1. Si dangling bond back-bonded to two Si and one O near the interface of the HfO₂/SiO₂/Si(001) stack, 0.5 Å into the Si from interface 4, the lower (001) face of Si against SiO2, total charge 0, reaction: Si-H + HF → Si-F + H2: HISS (remark: one path at one site in one model; not checked against measurements) total-energy change from separated reactants to separated products -1.22 eV